DFT results

Ag₂CdGeTe₂Se₂ (C2, No. 5) by HSE06 → theoretical band gap 0.79 eV
Na₄CrSbO₆ (C2, No. 5) by r²SCAN+U → E_form -2.03 eV/atom